Calculated properties

a-InGaZnO4 obtained at a quenching rate of 3 K ps⁻¹, O atom (bonded to 2 Ga and 1 Zn at 1.83 to 1.90 Å), melt-quench model no. 5, without defects / r2SCAN meta-GGA (remark: such values missed their lab check; a learned potential made the glass) / C_Q(¹⁷O) 4.93 MHz / η_Q 0.77
amorphous In-Zn oxide (In:Zn = 1:3), O atom (bonded to 2 In and 2 Zn; 3.05 Å from the defect) (the lower in coupling of 2 such) at an O vacancy holding one H (charge +1; as H on metal; the missing O was bonded to 1 In and 3 Zn; nearest metals Zn at 2.0 Å, Zn at 2.0 Å, In at 2.4 Å, Zn at 2.4 Å and Zn at 3.2 Å) / r2SCAN meta-GGA (remark: such values missed their lab check; a learned potential made the glass) / C_Q(¹⁷O) -0.78 MHz / η_Q 0.74
a-In–Ga–Zn–O with cation ratio In:Ga:Zn = 1:3:2, O atom (bonded to 2 Ga and 1 Zn; 2.84 Å from the defect) at an O vacancy holding one H (charge -1; as H on metal; the missing O was bonded to 3 Ga; nearest metals Ga at 1.4 Å, In at 2.1 Å, Zn at 2.4 Å, Ga at 3.3 Å and Ga at 3.4 Å) / r2SCAN meta-GGA (remark: such values missed their lab check; a learned potential made the glass; metals trap two of the electrons, and in HSE06 such forms are almost never as stable as charge +1) / C_Q(¹⁷O) 5.32 MHz / η_Q 0.30